DFT results

At the r²SCAN+D3(BJ) level, ZrSnS2Se2 (space group C2/m) shows an atomic volume of 25 A^3/atom.